Calculated properties

Compound & Functional & Remark & Result \\
\hline
Pm-3m KMgF3(110) on F-43m SiGe(110) & r2SCAN+rVV10 & - & W$_{sep}$ 0.93 J m-2; minimum atom–atom distance between film and substrate 1.82 angstrom; interfacial dipole energy -1.94 eV \\
CaNb$_2$O$_6$(010) (Pbcn) grown on InNbO$_4$(110) (P2/c) & r2SCAN+rVV10 & - & W$_{sep}$ 1.25 J m-2; minimum atom–atom distance between film and substrate 1.97 angstrom; interfacial dipole energy -0.26 eV \\
ThGe(100) (Fm-3m) grown on FeSi(100) (P2$_1$3) & r2SCAN+rVV10 & this method failed a lab check: work of separation & W$_{sep}$ 3.36 J m-2 \\
ThP(100) (Fm-3m) grown on TeO$_2$(101) (P4$_1$2$_1$2) & r2SCAN+rVV10 & this method failed a lab check: work of separation & W$_{sep}$ 2.20 J m-2 \\
TiN(001) on top of thortveitite-type Y$_2$Si$_2$O$_7$(110) & r2SCAN+rVV10 & this method failed a lab check: a work of adhesion's change between two substrates & W$_{sep}$ 1.15 J m-2; work of adhesion (capped at twice the metal surface energy) 1.15 J m-2; contact angle 111 deg \\
Pnma CaZrO3(001) on Fd-3m CoCr2O4(110) & r2SCAN+rVV10 & - & W$_{sep}$ 2.78 J m-2; minimum atom–atom distance between film and substrate 1.92 angstrom; interfacial dipole energy -1.44 eV \\
Au(001) on Y2SiO5(001) (X2 oxyorthosilicate structure) & r2SCAN+rVV10 & this method failed a lab check: a work of adhesion's change between two substrates & W$_{sep}$ 0.84 J m-2; work of adhesion (capped at twice the metal surface energy) 0.84 J m-2; contact angle 113 deg \\
Hf$_5$Te$_4$(110) (I4/m) grown on MgSe(100) (Fm-3m) & r2SCAN+rVV10 & this method failed a lab check: work of separation & W$_{sep}$ 0.64 J m-2 \\
Co(0001) on GaPO4(01−12) (berlinite structure) & r2SCAN+rVV10 & this method failed a lab check: a work of adhesion's change between two substrates & W$_{sep}$ 1.24 J m-2; work of adhesion (capped at twice the metal surface energy) 1.24 J m-2; contact angle 121 deg \\
Ni$_2$Si(001) (Pnma) grown on Ca$_2$Sn(100) (Pnma) & r2SCAN+rVV10 & this method failed a lab check: work of separation & W$_{sep}$ 2.04 J m-2 \\
W(110) on top of Al-terminated 312 MAX-type Ti$_3$AlC$_2$(0001) & r2SCAN+rVV10 & - & W$_{sep}$ 4.32 J m-2; work of adhesion (capped at twice the metal surface energy) 4.32 J m-2; contact angle 84 deg; film–substrate separation 2.20 angstrom \\
P42/nmc HfO2(100) on P-62m NaO(10-10) & r2SCAN+rVV10 & - & W$_{sep}$ 2.06 J m-2; minimum atom–atom distance between film and substrate 2.07 angstrom; interfacial dipole energy 1.84 eV \\
SrMoO$_4$(001) (I4$_1$/a) grown on BaWO$_4$(001) (I4$_1$/a) & r2SCAN+rVV10 & - & W$_{sep}$ 1.27 J m-2; minimum atom–atom distance between film and substrate 2.56 angstrom; interfacial dipole energy 0.35 eV \\
P4/mmm TiAl(101) on Cmc21 Gd3GaO6(110) & r2SCAN+rVV10 & this method failed a lab check: work of separation & W$_{sep}$ 1.83 J m-2 \\
Si$_3$N$_4$(0001) (P6$_3$/m) grown on Na$_2$O(111) (Fm-3m) & r2SCAN+rVV10 & - & W$_{sep}$ 3.27 J m-2; minimum atom–atom distance between film and substrate 1.66 angstrom; interfacial dipole energy 4.10 eV \\
Hf$_3$AlN(001) (Cmcm) grown on Ni$_2$Si(001) (Pnma) & r2SCAN+rVV10 & - & W$_{sep}$ 3.84 J m-2; minimum atom–atom distance between film and substrate 2.30 angstrom; contact potential -0.56 eV \\